Computed values

With r²SCAN, we obtain for an extra Cu atom in organosilicate glass (SiCOH) with one methyl group to each Si (charge +1, mean over cells' lowest sites) (remark: this method missed its lab check; the glass is a bond-switching model) a nearest-neighbor distance of Cu of 1.91 Å.
With r²SCAN+rVV10//rev-vdW-DF2, we obtain for BHOC(CH3)(CHC(CH3)(O)) on Ni(111) (remark: the same calculation in rev-vdW-DF2 missed its lab check) a ΔE_form (ref. BH3(g), H2O(g), CH4(g), H2(g)) of 2.52 eV.
With HSE06 (partly with r²SCAN force constants) + T-matrix and Boltzmann transport, we obtain for the H_O defect in monoclinic HfO2 [P21/c] (O site with CN = 3, H off-center, q = -1, excl. free-carrier scattering, direction-averaged) (remark: the same calculation in r2SCAN missed its lab check on dopants that give free carriers; the defect's scattering is probably a little low; the change in the bonds probably reaches beyond the atoms calculated; the host's anharmonic force constants fit less well than usual; rough, as an atom is too loosely held to be harmonic) a critical defect concentration for a 10% drop in κ_L at 300 K of 2.6e+19 cm⁻³ and a critical defect concentration for a 50% drop in κ_L at 300 K of 4.8e+20 cm⁻³.
Calculations on a nearest-neighbor V_Si–F_C pair in 4H-SiC (on a hexagonal Si lattice site and a quasi-cubic C lattice site, total spin moment 1 μB in the +2 charge state and 2 μB in the +1 charge state) with r²SCAN + one-dimensional multiphonon theory with HSE06 coupling (remark: may be a broken-symmetry spin state; such values missed their lab check badly, and real capture can be far faster) yield a hole capture cross-section σ_p at 300 K via direct multiphonon emission, defect charge q = +1 before capture of 7.5e-18 cm².
Calculations on chemical (antisite) disorder in Al2Y [Fd-3m] (degree of long-range order η = 0.01, 1 for perfect order, 0 for a random alloy, no lattice vibrations, isotropic average) with PBEsol + Kubo-Greenwood (remark: not checked against measurements; the lattice partly rebuilt itself on relaxing; a cell changed shape, which a film might not allow) yield a residual (zero-temperature) resistivity of 151 μΩ cm.
With ωB97M-V//ωB97X-D3(BJ), we obtain for the gas-phase ion-pair formation e⁻ + Si(allyl)H3 → SiH3⁻ + allyl⁺ + e⁻ (remark: not checked against measurements) a thermochemical onset at 0 K of 9.66 eV.
With transition-state theory on optB88-vdW//r²SCAN+rVV10, we obtain for (cyclopentadienyl)tris(dimethylamido)hafnium adsorbed on a full inhibitor layer of pivalic acid (bound by tBuCOOH + NH2* → C5H9O2* + NH3; 3.4 per nm²) on amorphous Si3N4 with surface densities of 4.3 NH2 and 4.3 NH per nm² (in-plane cell area 1.16 nm²) (remark: not checked against measurements; one patch of a glass that a learned potential made; the slab has a lower form; with estimated vibrations) an activation energy for molecular desorption from the Arrhenius equation at 250 °C of 0.88 eV, a log10 of the rate coefficient for molecular desorption in s⁻¹ at 150 °C of 8.6, a log10 of the rate coefficient for molecular desorption in s⁻¹ at 250 °C of 10.6 and a log10 of the rate coefficient for molecular desorption in s⁻¹ at 350 °C of 12.0.
With transition-state theory on HSE06-D3(BJ)//r²SCAN+rVV10, we obtain for the reaction O-H* + MoO2Cl2 → O-MoO2Cl* + HCl at a full inhibitor layer of acetic acid (bound by AcOH + OH* → C2H3O2* + H2O; 3.4 per nm²), less one molecule per cell, on amorphous SiO2 with 4.1 OH per nm² (1.45 nm² cell, gas at 10 Pa) (remark: not checked against measurements; an unconfirmed saddle; one patch of a glass that a learned potential made; the separated products may be too high; the slab has a lower form; with estimated vibrations) a log10 of the site-normalized net reaction rate in s⁻¹ at 250 °C, with competing channels neglected of 0.3, a log10 of the site-normalized net reaction rate in s⁻¹ at 400 °C, with competing channels neglected of 0.1 and a log10 of the site-normalized net reaction rate in s⁻¹ at 550 °C, with competing channels neglected of 0.0.